DFT results

Calculations on InBP2 (P-4m2) with DFT-PBE yield a volume of 18.0 Å³ per atom.
Calculations on W3MoSe8 (Pmm2, orthorhombic) (+3.6% [010] uniaxial strain) with PBE+D3(BJ) yield a lattice constant a of 3.274 Å, a lattice constant b of 13.23 Å, a lattice constant c of 5.672 Å, a density of 8.643 g/cm³, a mean distance to the nearest neighbour of 2.534 Å and a shortest distance from W to its first shell of neighbours of 2.530 Å.
With vdW-DF-cx, we obtain for VNbS2Se2 (P3m1, trigonal) (fixed MoNbS2Se2 cell) a net magnetic moment of 0.14 μB per atom.
With DFT (LDA), we obtain for WMoSe2Te2 (P21/m, monoclinic) (+1.6% isotropic strain within the (001) plane) a density of states within about 0.4 eV of the Fermi level of 0.335 states/eV per atom.
With SevenNet-l3i5 (machine-learned potential), we obtain for In5P4As (Imm2) (+3% uniaxial strain along [010]) an energy relative to the unstrained cell of 6.097 meV/atom and a uniaxial stress, positive in tension of 2.381 GPa.
Calculations on TiMo (Cmmm, orthorhombic) (under 12 GPa) with DFT (LDA) yield a density of states at the Fermi level of 0.959 states/eV per atom and a mean Fermi velocity of 5.427 10⁵ m/s.
Calculations on SnSi3C2Ge2 (Pm, monoclinic) with PET-OMAD-S (machine-learned potential) yield a volume of 15.6 Å³ per atom.
With DFT-PBEsol, we obtain for Pb2TeS (P4/mmm, tetragonal) (fixed In2TeS cell) a mean distance to the nearest neighbour of 2.945 Å and a mean distance from the Pb site to its 6 nearest neighbours of 2.954 Å.
Calculations on ZrSi3O8 (P2/m) with MACE-MPA-0+D3(BJ) (machine-learned potential) yield a shear modulus (Hill average) of 162.1 GPa, a Young's modulus (Hill average) of 405.4 GPa, a Poisson's ratio (Hill average) of 0.251, a longitudinal speed of sound in a polycrystal of 10.26 km/s, a transverse speed of sound in a polycrystal of 5.920 km/s and an elastic Debye temperature of 938.0 K.
Calculations on RuVO4 (P-421m, tetragonal) with SevenNet-l3i5 (machine-learned potential) (remark: doubtful: it relaxed to a cell whose proportions differ from the given one's by over 8%) yield an elastic constant C44 of 58.87 GPa, a Poisson's ratio (Hill average) of 0.352, a longitudinal speed of sound in a polycrystal of 7.301 km/s, a transverse speed of sound in a polycrystal of 3.489 km/s and an elastic Debye temperature of 531.3 K.
With DFT-PBEsol, we obtain for spinel ZnIn2O4 (Fd-3m) (+1% uniaxial strain along [110]) a mean electron effective mass of 0.17 electron masses.
Calculations on Ti2W2Cu (Cm) with DFT-PBEsol yield a density of states within about 0.2 eV of the Fermi level of 1.028 states/eV per atom.